DFT results

crystal	method	remark	result
SiH2CH3 adsorbed on Mo/Si-terminated tetragonal MoSi2(110)	rev-vdW-DF2	-	shortest bond from adsorbate Si to surface Si 2.35 Å; shortest bond from adsorbate Si to surface Mo 2.64 Å; shortest bond from adsorbate H to surface Mo 1.85 Å; C-H bond length within the adsorbate 1.10 Å; C-Si bond length within the adsorbate 1.89 Å; longest Si-H bond length within the adsorbate 1.68 Å
SiF2I on the Si-terminated C49-TiSi2(021) surface (a < c < b)	rev-vdW-DF2	a pose with a barely broken bond is lower; some starts fell apart, so it may be short-lived	shortest bond from adsorbate Si to surface Si 2.34 Å; F-Si bond length within the adsorbate 1.60 Å; Si-I bond length within the adsorbate 2.48 Å